Calculated properties

monoclinic In2AlNb6C3 (Cm) / LDA (remark: doubtful: it includes the strain energy of another functional's geometry) / ΔH_mix relative to Nb2InC (R3m) and Nb2AlC (R3m) 7.532 meV/atom
monoclinic InAl2Nb6C3 (Cm) / LDA (remark: doubtful: it includes the strain energy of another functional's geometry) / ΔH_mix relative to Nb2InC (R3m) and Nb2AlC (R3m) 8.347 meV/atom